Simulation summary

Within SevenNet-0+D3(BJ) (machine-learned potential), the neutral Te vacancy in WMoS₃Te [P3m1, #156] (24-atom cell, chemical potentials of the pure elements) is found to have a defect formation energy of 1.48 eV.

Within PBEsol, a neutral O interstitial in ZnO [F-43m] (32-atom cell, Zn-rich) is found to have a defect formation energy of 4.85 eV.

Within PBEsol, a neutral native Si interstitial in alpha-ThSi2-type lanthanum disilicide (lanthanum-rich, 30 atoms/cell) is found to have a defect formation energy of 4.06 eV.

Within PBEsol, a neutral N interstitial in willemite-II Si3N4 [I-43d] (28-atom cell, N-rich) is found to have a defect formation energy of 4.66 eV.

The neutral Ti vacancy in Hf₂TiN₃ [P3̄m1, #164] (48-atom cell, chemical potentials of the pure elements) was studied in PBE, where its defect formation energy equals 3.00 eV.

Within PET-OMat-S (machine-learned potential), a neutral In antisite on the Ga site in ordered In₀.₅Ga₀.₅As [P3m1, #156] (36-atom cell, chemical potentials of the pure elements) is found to have a defect formation energy of 0.10 eV.

The neutral P vacancy in InAl₂N₂P [P3m1, #156] (24-atom cell, chemical potentials of the pure elements) was studied in r2SCAN, where its defect formation energy equals 2.68 eV.

Within RPBE, a neutral Si antisite on the C site (next to 1 Si and 3 Ti) in TiSiC₂ [R3m, #160] ((0001) biaxial strain ε = -1% (indexed on the ordered crystal's axes), 64 atoms per cell, elemental reference states) (remark: doubtful: it includes the strain energy of another functional's geometry) is found to have a defect formation energy of 3.91 eV.

The neutral Ru vacancy in YRu₂Si₂ [I4/mmm, #139] (25-atom cell, chemical potentials of the pure elements) was studied in r2SCAN, where its defect formation energy equals 2.63 eV.

A neutral native F interstitial in inverse perovskite barium lithium fluoride (40-atom cell, chemical potentials of the pure elements) was studied in LAK (remark: doubtful: it includes the strain energy of another functional's geometry), where its defect formation energy equals 1.61 eV.

Within PBEsol, a neutral native Ge interstitial in ordered Ge₁.₅Si₁.₅N₄ [R3, #146] (28-atom cell, chemical potentials of the pure elements) is found to have a defect formation energy of 8.11 eV.

The neutral O vacancy in Ca₃GeO [Imma, #74] (30-atom cell, chemical potentials of the pure elements) was studied in PBEsol, where its defect formation energy equals 6.89 eV.